Simulation summary

formula; system; method; density of states within about 0.4 eV of the Fermi level [states/eV per atom]
A15 IrV3; gold replacing iridium (Au_Ir), 1/8 substitution; DFT-HSE06; 0.507